Simulation summary

When ScNbC2 (R-3m, rhombohedral) (-3% biaxial strain parallel to (11-20)) is calculated with PBEsol, the D(E) averaged from about 0.2 eV below to about 0.2 eV above EF is 0.156 states/eV per atom, the Fermi velocity averaged over the Fermi surface is 5.304 10⁵ m/s, the total energy per atom referenced to zero strain is 35.96 meV per atom and the avg. in-plane stress (+ = tension) is -17.39 GPa. When Mn2NiAuAs2 (R3m, rhombohedral) (lattice fixed to that of Mn2NiAuSb2) is calculated with PBE, the D(E) averaged from about 0.2 eV below to about 0.2 eV above EF is 0.257 states/eV per atom, the spin polarization near the Fermi level is 72.87 % and the largest local spin magnetic moment μ_spin is 4.142 Bohr magnetons. When Hf2ZrTi2N5 (Imm2, orthorhombic) (-0.8% biaxial strain parallel to (100)) is calculated with PBE, the D(E) averaged from about 0.2 eV below to about 0.2 eV above EF is 0.390 states/eV per atom, the total energy per atom referenced to zero strain is 2.515 meV per atom and the avg. in-plane stress (+ = tension) is -4.480 GPa. We ran LDA on CrIn2TiO6 (P-6m2, hexagonal) and found that its D(E) averaged from about 0.2 eV below to about 0.2 eV above EF is 0.320 states/eV per atom, its spin polarization near the Fermi level is 26.14 % and its largest local spin magnetic moment μ_spin is 2.659 Bohr magnetons. When FeMoSi2 (P21) (+4.5% shear strain between [010] and [100]) is calculated with PBEsol, the D(E) averaged from about 0.2 eV below to about 0.2 eV above EF is 0.787 states/eV per atom, the spin polarization near the Fermi level is 2.31 %, the largest local spin magnetic moment μ_spin is 0.294 Bohr magnetons, the total energy per atom referenced to zero strain is 8.945 meV per atom and the σ_shear is 4.985 GPa. When Fe2PtNi (Pmmm, orthorhombic) is calculated with PBE, the D(E) averaged from about 0.2 eV below to about 0.2 eV above EF is 0.643 states/eV per atom, the Fermi velocity averaged over the Fermi surface is 4.095 10⁵ m/s, the spin polarization near the Fermi level is -48.62 % and the largest local spin magnetic moment μ_spin is 2.774 Bohr magnetons. We ran rSCAN on Fe2CoPd (P-6m2, hexagonal) and found that its D(E) averaged from about 0.2 eV below to about 0.2 eV above EF is 1.130 states/eV per atom, its Fermi velocity averaged over the Fermi surface is 2.614 10⁵ m/s, its spin polarization near the Fermi level is -75.36 % and its largest local spin magnetic moment μ_spin is 3.022 Bohr magnetons. We ran r2SCAN on Mo3Ge2Si4 (Fmm2) and found that its D(E) averaged from about 0.2 eV below to about 0.2 eV above EF is 0.077 states/eV per atom. When SrZrPd4Ga4 (P4mm, tetragonal) is calculated with r2SCAN+rVV10, the D(E) averaged from about 0.2 eV below to about 0.2 eV above EF is 0.510 states/eV per atom. When LaIrP (I4_1md, tetragonal) (-2.25% biaxial strain parallel to (110)) is calculated with rev-vdW-DF2, the D(E) averaged from about 0.2 eV below to about 0.2 eV above EF is 0.683 states/eV per atom, the total energy per atom referenced to zero strain is 15.14 meV per atom and the avg. in-plane stress (+ = tension) is -5.187 GPa. When S (C2/m, monoclinic) is calculated with PBEsol (remark: doubtful: the k-mesh, or the interpolation on it, may be too coarse), the D(E) averaged from about 0.2 eV below to about 0.2 eV above EF is 0.170 states/eV per atom. When PdAuSn2 (P-3m1, trigonal) (uniaxial [0001] strain of -0.75%) is calculated with revPBE, the D(E) averaged from about 0.2 eV below to about 0.2 eV above EF is 0.377 states/eV per atom and the Fermi velocity averaged over the Fermi surface is 9.202 10⁵ m/s. We ran PBEsol on Mn3Ni3SbP2 (P-6) and found that its D(E) averaged from about 0.2 eV below to about 0.2 eV above EF is 0.730 states/eV per atom, its spin polarization near the Fermi level is -42.08 % and its largest local spin magnetic moment μ_spin is 2.485 Bohr magnetons. We ran r2SCAN on AlPt (R-3m, rhombohedral) and found that its D(E) averaged from about 0.2 eV below to about 0.2 eV above EF is 0.254 states/eV per atom and its Fermi velocity averaged over the Fermi surface is 10.26 10⁵ m/s. We ran rev-vdW-DF2 on PdTe2 (P-3m1) (on the lattice of NiTe2) and found that its D(E) averaged from about 0.2 eV below to about 0.2 eV above EF is 0.487 states/eV per atom. When InGa4AsSb4 (R3m, rhombohedral) (+0.5% biaxial strain parallel to (11-20)) is calculated with PBE, the D(E) averaged from about 0.2 eV below to about 0.2 eV above EF is 0.051 states/eV per atom, the total energy per atom referenced to zero strain is 0.367 meV per atom and the avg. in-plane stress (+ = tension) is 0.465 GPa.